Simulation summary

Compound	Symmetry	Theory	Result
monoclinic Ca<sub>6</sub>PtAg<sub>3</sub>	P2<sub>1</sub>/m, no. 11	r²SCAN	formation energy -0.36 eV atom⁻¹
La3Ni2Ge3	Cmcm	r²SCAN	V<sub>zz</sub>(Ni) 6.40 ×10²¹ V/m²; asymmetry parameter η of the Ni EFG tensor 0.06; Ni NQCC (absolute value) 25.1 MHz; position of the highest-frequency peak in the nickel NQR spectrum 12.6 MHz